Calculated properties

- tetragonal NiLi2Si2 (I41/amd, No. 141): r²SCAN volumetric mass density 3.28 g/cc, energy relative to competing phases 86 meV per atom, cohesive energy Ec 3.72 eV atom⁻¹, D(EF) 0.33 per eV per atom
- CaBeC (Pnma): r²SCAN+rVV10 volumetric mass density 2.46 g/cc, energy relative to competing phases 54 meV per atom, cohesive energy Ec 4.78 eV atom⁻¹
- Os2VGa (I4/mmm): r²SCAN volumetric mass density 15.29 g/cc, cohesive energy Ec 6.24 eV atom⁻¹, D(EF) 0.188 per eV per atom
- cubic CsAlO2 (cesium aluminate) (Fd-3m, No. 227): r²SCAN volumetric mass density 4.74 g/cc
- hexagonal ReYC2 (P63/mmc, No. 194): r²SCAN volumetric mass density 10.31 g/cc, energy relative to competing phases 188 meV per atom, cohesive energy Ec 6.91 eV atom⁻¹, D(EF) 0.08 per eV per atom
- trigonal MgScSbTe (P3m1, No. 156): r²SCAN+rVV10 volumetric mass density 5.09 g/cc, energy relative to competing phases 55 meV per atom, cohesive energy Ec 3.86 eV atom⁻¹
- orthorhombic ZnSi3P2 (Imm2, No. 44): r²SCAN volumetric mass density 3.04 g/cc, cohesive energy Ec 3.79 eV atom⁻¹, D(EF) 0.144 per eV per atom
- cubic In3Hg4Mg11 (Fm-3m, No. 225): r²SCAN volumetric mass density 5.58 g/cc, energy relative to competing phases 105 meV per atom, cohesive energy Ec 1.64 eV atom⁻¹, D(EF) 0.37 per eV per atom